{"compound": "amorphous InGaZnO₄ with a low mass density of 4.75 g cm⁻³", "system": "Zn atom (bonded to 4 O; 3.36 Å from the defect) at interstitial H (charge +1; as a hydroxyl; nearest metals In at 2.6 Å, In at 2.6 Å, Ga at 2.8 Å, Zn at 3.4 Å and In at 3.5 Å)", "method": "DFT-r2SCAN", "remark": "such values missed their lab check; a learned potential made the glass", "quadrupole coupling C_Q of ⁶⁷Zn [MHz]": 10.6, "field-gradient asymmetry η": 0.27}
{"compound": "a-In-Zn-O (cation ratio In:Zn = 1:5)", "system": "Zn atom (bonded to 4 O at 1.96 to 2.09 Å), defect-free, quenched sample 2", "method": "r²SCAN with semicore states", "remark": "such values missed their lab check; a learned potential made the glass", "quadrupole coupling C_Q of ⁶⁷Zn [MHz]": 20.8}
{"compound": "a-In-Zn-O (cation ratio In:Zn = 1:3)", "system": "Zn atom (bonded to 4 O; 2.43 Å from the defect) at an O vacancy holding two H (charge +2; as one H on metal and a hydroxyl; the missing O was bonded to 3 In and 1 Zn; nearest metals Zn at 2.1 Å, In at 2.1 Å, In at 2.2 Å, In at 2.7 Å and Zn at 2.8 Å)", "method": "LAK on r²SCAN geometries", "remark": "such values missed their lab check; a learned potential made the glass", "quadrupole coupling C_Q of ⁶⁷Zn [MHz]": 31.9}
{"compound": "amorphous In-Ga-Zn-O (In:Ga:Zn = 2:1:1)", "system": "Zn atom (bonded to 4 O at 1.88 to 2.06 Å) (the higher in coupling of 2 such), defect-free, quenched sample 3", "method": "HSE06 on r²SCAN geometries", "remark": "such values missed their lab check; a learned potential made the glass; the sign means little, as η is near 1", "quadrupole coupling C_Q of ⁶⁷Zn [MHz]": 21.4}
{"compound": "amorphous In-Ga-Zn oxide (In:Ga:Zn = 1:2:1)", "system": "Zn atom (bonded to 5 O; 3.59 Å from the defect) at an O vacancy holding one H (charge +1; as H on metal; the missing O was bonded to 1 In, 2 Ga and 1 Zn; nearest metals Ga at 1.8 Å, Ga at 2.1 Å, In at 2.2 Å, Zn at 2.4 Å and Zn at 3.6 Å)", "method": "HSE06 on r²SCAN geometries", "remark": "such values missed their lab check; a learned potential made the glass", "quadrupole coupling C_Q of ⁶⁷Zn [MHz]": -31.8}
{"compound": "amorphous In-Ga-Zn-O (In:Ga:Zn = 4:2:3)", "system": "Zn atom (bonded to 4 O; to 5 O without the defect; 2.27 Å from the defect) at an O vacancy (charge 0; the missing O was bonded to 3 In and 1 Zn; nearest metals In at 1.9 Å, In at 2.2 Å, Zn at 2.3 Å, In at 2.3 Å and Zn at 3.2 Å)", "method": "DFT-r2SCAN", "remark": "such values missed their lab check; a learned potential made the glass; it may ionize in a larger cell", "quadrupole coupling C_Q of ⁶⁷Zn [MHz]": -24.2, "field-gradient asymmetry η": 0.41}
{"compound": "amorphous In-Ga-Zn-O (In:Ga:Zn = 5:1:6)", "system": "Zn atom (bonded to 4 O; 3.85 Å from the defect) at an O vacancy (charge 0; the missing O was bonded to 2 In and 2 Zn; nearest metals In at 1.6 Å, Zn at 1.8 Å, Zn at 2.1 Å, In at 2.3 Å and Ga at 3.7 Å)", "method": "DFT-r2SCAN", "remark": "such values missed their lab check; a learned potential made the glass; the sign means little, as η is near 1", "quadrupole coupling C_Q of ⁶⁷Zn [MHz]": -19.6, "field-gradient asymmetry η": 0.95}
{"compound": "a-Ga-Zn-O (cation ratio Ga:Zn = 1:5)", "system": "Zn atom (bonded to 4 O; 2.60 Å from the defect) at interstitial H (charge +1; as a hydroxyl; nearest metals Zn at 2.6 Å, Zn at 2.7 Å, Zn at 2.8 Å, Zn at 3.0 Å and Zn at 3.0 Å)", "method": "LAK on r²SCAN geometries", "remark": "such values missed their lab check; a learned potential made the glass; includes a lasting rearrangement of the glass", "quadrupole coupling C_Q of ⁶⁷Zn [MHz]": -22.8}